Calculated properties

* amorphous InGaZnO4 (cooled at 270 K/ps), O atom (bonded to 1 In, 1 Ga and 1 Zn; 3.99 Å from the defect) at an O vacancy holding one H (charge -1; as H on metal; the missing O was bonded to 2 In and 1 Ga; nearest metals Ga at 1.6 Å, In at 2.1 Å, In at 2.7 Å, Ga at 3.5 Å and Ga at 3.6 Å): DFT (r2SCAN) (remark: such values missed their lab check; a learned potential made the glass; it may ionize in a larger cell; metals trap two of the electrons, and in HSE06 such forms are almost never as stable as charge +1) oxygen-17 quadrupolar coupling C_Q 4.80 MHz, electric field gradient asymmetry parameter 0.62
* amorphous In-Zn oxide (In:Zn = 1:1), O atom (bonded to 3 In and 1 Zn; 2.49 Å from the defect) at interstitial H (charge -1; as a hydroxyl; nearest metals Zn at 2.3 Å, In at 2.5 Å, In at 2.6 Å, In at 2.8 Å and In at 2.8 Å): DFT (r2SCAN) (remark: such values missed their lab check; a learned potential made the glass; metals trap two of the electrons, and in HSE06 such forms are almost never as stable as charge +1; includes a lasting rearrangement of the glass) oxygen-17 quadrupolar coupling C_Q -1.54 MHz, electric field gradient asymmetry parameter 0.66
* amorphous oxide with a metal composition of In:Ga:Zn = 1:1:2, O atom (bonded to 1 In, 1 Ga and 2 Zn; 3.13 Å from the defect) at an O vacancy (charge 0; the missing O was bonded to 1 Ga and 2 Zn; nearest metals Ga at 1.5 Å, Zn at 1.6 Å, Zn at 2.0 Å, Zn at 3.5 Å and Zn at 3.6 Å): HSE06 on r2SCAN geometries (remark: such values missed their lab check; a learned potential made the glass) oxygen-17 quadrupolar coupling C_Q 4.27 MHz
* amorphous In-Ga-Zn oxide (In:Ga:Zn = 4:1:1), O atom (bonded to 2 In and 1 Ga; 3.43 Å from the defect) at an O vacancy (charge +2; the missing O was bonded to 2 In and 1 Ga; nearest metals In at 2.1 Å, In at 2.2 Å, Ga at 2.2 Å, In at 3.2 Å and In at 3.9 Å): DFT (r2SCAN) (remark: such values missed their lab check; a learned potential made the glass) oxygen-17 quadrupolar coupling C_Q 4.50 MHz, electric field gradient asymmetry parameter 0.67
* amorphous In-Ga-Zn oxide (In:Ga:Zn = 5:1:6), O atom (bonded to 1 In and 3 Zn; 2.83 Å from the defect) at an O vacancy holding one H (charge -1; as H on metal; the missing O was bonded to 2 In and 2 Zn; nearest metals In at 1.6 Å, In at 1.9 Å, In at 2.5 Å, Zn at 2.5 Å and Zn at 2.8 Å): HSE06 on r2SCAN geometries (remark: such values missed their lab check; a learned potential made the glass; it may ionize in a larger cell; metals trap two of the electrons, and in HSE06 such forms are almost never as stable as charge +1; includes a lasting rearrangement of the glass) oxygen-17 quadrupolar coupling C_Q 1.60 MHz
* amorphous ternary oxide containing gallium and zinc in a mole ratio of 1 to 5, O atom (bonded to 1 Ga and 3 Zn at 1.88 to 2.11 Å), melt-quench model no. 2, without defects: HSE06 on r2SCAN geometries (remark: such values missed their lab check; a learned potential made the glass) oxygen-17 quadrupolar coupling C_Q 2.43 MHz
* amorphous In-Zn oxide (In:Zn = 1:2), O atom (bonded to 3 In and 1 Zn; 3.02 Å from the defect) at interstitial H (charge -1; as H on metal; nearest metals Zn at 1.5 Å, In at 2.2 Å, Zn at 2.5 Å, In at 2.6 Å and Zn at 2.8 Å): HSE06 on r2SCAN geometries (remark: such values missed their lab check; a learned potential made the glass; usually not the lowest form at this charge; includes a lasting rearrangement of the glass) oxygen-17 quadrupolar coupling C_Q -2.37 MHz
* amorphous oxide with a metal composition of In:Ga:Zn = 1:2:1, O atom (bonded to 1 In and 2 Ga; 3.52 Å from the defect) at an O vacancy holding one H (charge +1; as H on metal; the missing O was bonded to 1 In and 2 Ga; nearest metals Ga at 1.9 Å, In at 2.0 Å, Ga at 2.9 Å, In at 3.1 Å and Zn at 3.3 Å): DFT (r2SCAN) (remark: such values missed their lab check; a learned potential made the glass; includes a lasting rearrangement of the glass) oxygen-17 quadrupolar coupling C_Q 3.51 MHz, electric field gradient asymmetry parameter 0.39
* amorphous oxide with a metal composition of In:Ga:Zn = 2:1:2, O atom (bonded to 2 In and 2 Zn; 2.77 Å from the defect) at interstitial H (charge -1; as H on metal; nearest metals Zn at 1.8 Å, In at 1.9 Å, Zn at 2.4 Å, In at 3.3 Å and Zn at 3.4 Å): DFT (r2SCAN) (remark: such values missed their lab check; a learned potential made the glass; usually not the lowest form at this charge) oxygen-17 quadrupolar coupling C_Q -2.04 MHz, electric field gradient asymmetry parameter 0.83
* amorphous oxide with a metal composition of In:Ga:Zn = 1:1:4, O atom (bonded to 4 Zn; 3.81 Å from the defect) at interstitial H (charge +1; as a hydroxyl; nearest metals Zn at 2.3 Å, Zn at 2.4 Å, Zn at 2.4 Å, In at 2.5 Å and Zn at 2.6 Å): LAK on r2SCAN geometries (remark: such values missed their lab check; a learned potential made the glass; includes a lasting rearrangement of the glass) oxygen-17 quadrupolar coupling C_Q -2.28 MHz
* amorphous oxide with a metal composition of In:Ga:Zn = 2:1:1, O atom (bonded to 2 Ga and 1 Zn at 1.84 to 1.97 Å), melt-quench model no. 1, without defects: DFT (r2SCAN) (remark: such values missed their lab check; a learned potential made the glass) oxygen-17 quadrupolar coupling C_Q 3.79 MHz, electric field gradient asymmetry parameter 0.86
* amorphous oxide with a metal composition of In:Ga:Zn = 3:2:1, O atom (bonded to 1 In, 1 Ga and 1 Zn; 2.70 Å from the defect) at an O vacancy holding one H (charge -1; as H on metal; the missing O was bonded to 2 In and 2 Ga; nearest metals Ga at 2.0 Å, In at 2.1 Å, In at 2.2 Å, Ga at 2.2 Å and In at 3.5 Å): DFT (r2SCAN) (remark: such values missed their lab check; a learned potential made the glass; metals trap two of the electrons, and in HSE06 such forms are almost never as stable as charge +1) oxygen-17 quadrupolar coupling C_Q 4.04 MHz, electric field gradient asymmetry parameter 0.78